{"formula": "ZrHf₂S₃Se₃", "sg": "P31m", "case": "two-dimensional crystal, N = 2 layers", "xc": "HSE06+D3", "energy of cleavage [J/m2]": 0.25}
{"formula": "Fe6Co3Pt4Ni3", "sg": "Cmmm", "case": "Al substituting for Fe (next to 2 Co, 4 Fe, 2 Ni and 4 Pt), 1 in 12", "xc": "MACE-MPA-0 (machine-learned potential)", "ΔE_sub [eV]": -1.25}
{"formula": "ZnCoSc", "sg": "P31m", "case": "Hᵢ (q = 0), 27-atom supercell", "xc": "PBEsol+DMFT", "highest long-lived on-site d-electron moment in the paramagnetic (PM) phase [μ_B]": 0.219, "largest instantaneous d-shell moment m_inst [μ_B]": 1.380}
{"formula": "BaNi3Ga2", "sg": "P-1", "case": "(001) surface, 13.9 Å film", "xc": "HSEsol", "workfunction [eV]": 3.09}
{"formula": "Sc₄C₂F", "sg": "R3̄m", "xc": "SevenNet-l3i5 (machine-learned potential)", "C44 [GPa]": 27.72, "Poisson's ratio (Hill)": 0.288, "polycrystalline longitudinal sound velocity [km s⁻¹]": 6.880, "polycrystalline transverse sound velocity [km s⁻¹]": 3.751, "θD from elastic constants [K]": 500.1}
{"formula": "Rh₄MnTi₅", "sg": "P4/mmm", "xc": "DFT-PBEsol", "lowest q = 0 optical phonon frequency ν_opt (minus sign if imaginary) [1/cm]": 46.28}
{"formula": "HfZnN₂", "sg": "P3m1", "case": "(112̄0) surface, 6.5 Å thick", "xc": "HSE12", "ionization potential [eV]": 5.13}
{"formula": "Ca3BSbO3", "sg": "P63/mmc", "xc": "DD-RSH-CAM", "theoretical maximum gap around the Fermi energy [eV]": 3.414, "theoretical energy gap between occupied and unoccupied states [eV]": 3.414}